Computed values

| formula | symmetry | system | method | ρ [g/cm³] | cohesive energy per atom [eV per atom] | electronic density of states at the Fermi level N(EF) [per eV per atom] |
|---|---|---|---|---|---|---|
| monoclinic hafnium indium carbide Hf4In2C3 | C2/m, no. 12 | no spin | r2SCAN | 11.33 | 6.73 | 0.206 |